First-principles data

| compound | space group | case | method | remark | result |
|---|---|---|---|---|---|
| BaMgC2O6 | R-3m | +2.25% biaxial strain in the (10-10) plane | PBE+D3 | doubtful | hole mass (harmonic mean over directions) 1.948 m_e |
| HfSn3O8 | Cmmm | at 1.5 GPa | GGA-PBEsol | - | hole mass (harmonic mean over directions) 0.997 m_e |
| orthorhombic B4CdH16Zn | No. 35 | - | GGA-PBEsol | - | hole mass (harmonic mean over directions) 0.888 m_e |
| orthorhombic MgS3Zn2 | No. 44 | - | mBJ | - | hole mass (harmonic mean over directions) 0.653 m_e |
| triclinic Ba3Mo4O16Sr | No. 1 | under biaxial strain of +0.75% in the (010) plane | r²SCAN | doubtful | hole mass (harmonic mean over directions) 3.271 m_e |
| tetragonal Al2GaP3 | No. 119 | under biaxial strain of +2% in the (100) plane | GGA-PBEsol | - | hole mass (harmonic mean over directions) 0.294 m_e; energy relative to the unstrained cell 8.746 meV/atom; mean in-plane stress, positive in tension 3.443 GPa |
| monoclinic CrNaO2 | No. 12 | -1.5% uniaxial deformation along [001] | r²SCAN | - | hole mass (harmonic mean over directions) 2.411 m_e; largest spin moment on one atom 2.814 μB |
| A-type O3Y2 | - | under biaxial strain of +0.5% in the (0001) plane | GGA-PBEsol | - | hole mass (harmonic mean over directions) 0.880 m_e |
| orthorhombic Mo3S8W | No. 44 | under biaxial strain of -0.8% in the (010) plane | PBE+D3(BJ) | - | hole mass (harmonic mean over directions) 0.734 m_e; energy relative to the unstrained cell 2.220 meV/atom; mean in-plane stress, positive in tension -2.375 GPa |
| HfGeO4 | P4/nbm | - | GGA-PBEsol | doubtful | hole mass (harmonic mean over directions) 2.414 m_e; shear modulus (Hill average) 73.21 GPa; Poisson's ratio (Hill average) 0.365; longitudinal speed of sound in a polycrystal 6.346 km/s; transverse speed of sound in a polycrystal 2.926 km/s; elastic Debye temperature 452.6 K |
| trigonal Mo4SeTe7 | No. 156 | under biaxial strain of +1% in the (0001) plane | r²SCAN | - | hole mass (harmonic mean over directions) 1.239 m_e |
| tetragonal O6PbSr2Ti | No. 123 | - | GGA-PBEsol | doubtful | hole mass (harmonic mean over directions) 1.162 m_e |
| LiOH | P4/nmm | -2% biaxial strain in the (001) plane | r2SCAN+D3(BJ) | - | hole mass (harmonic mean over directions) 1.814 m_e; energy relative to the unstrained cell 2.412 meV/atom; mean in-plane stress, positive in tension -1.715 GPa |
| tetragonal CaCdS8Sn6 | No. 111 | - | rSCAN | doubtful | hole mass (harmonic mean over directions) 0.593 m_e |
| rhombohedral Al2MgO6Sn | No. 155 | P = 4 GPa | optB86b-vdW | - | hole mass (harmonic mean over directions) 0.699 m_e |
| monoclinic Hg2MgSe6Zn3 | No. 8 | - | GGA-PBEsol | - | hole mass (harmonic mean over directions) 0.150 m_e; energy relative to the P1 order with 50% unlike pairs -0.307 meV/atom |
| trigonal SSe2TeZn4 | No. 156 | under biaxial strain of +2.4% in the (0001) plane | GLLB-SC | - | hole mass (harmonic mean over directions) 0.309 m_e |
| trigonal Ge2Lu2O5 | No. 164 | P = 3 GPa | r²SCAN | - | hole mass (harmonic mean over directions) 1.496 m_e |
| Mg5ZnO6 | C2/m | +1% biaxial strain in the (001) plane | AM05 | doubtful | hole mass (harmonic mean over directions) 1.614 m_e |
| rhombohedral AlGa2N5Y2 | No. 160 | - | LDA | - | hole mass (harmonic mean over directions) 0.468 m_e |
| monoclinic PtS4Sn | No. 12 | under biaxial strain of -1.5% in the (001) plane | PBE+D3(BJ) | doubtful | hole mass (harmonic mean over directions) 0.575 m_e |
| La3Ti2N3O4 | I-4m2 | -1.5% uniaxial strain along [001], other dimensions held | GGA-PBE | - | hole mass (harmonic mean over directions) 0.545 m_e |
| orthorhombic Al5NP4 | No. 44 | +1.6% strain along the [010] axis, no transverse cell relaxation | GGA-PBE | - | hole mass (harmonic mean over directions) 0.446 m_e; energy relative to the unstrained cell 2.673 meV/atom; uniaxial stress, positive in tension 2.929 GPa |
| orthorhombic GeSi7 | No. 38 | under biaxial strain of +0.5% in the (100) plane | GGA-PBEsol | - | hole mass (harmonic mean over directions) 0.194 m_e |